Calculated properties

Calculations on the β-(AlxGa1−x)2O3 (x = 0.625)–β-(AlxGa1−x)2O3 (x = 0.75) heterointerface, strained to β-Al1.25Ga0.75O3 (010) with a dielectric-dependent hybrid with spin–orbit coupling yield a conduction band discontinuity ΔE_c (positive if higher in β-Al1.5Ga0.5O3) of 0.188 eV, a theoretical band gap E_g of β-Al1.25Ga0.75O3 of 6.737 eV and a theoretical band gap E_g of β-Al1.5Ga0.5O3 of 7.003 eV.
With r²SCAN, we obtain for GdSi2/Si(100) an interfacial energy per unit area (γ_int) of 0.77 J/m^2.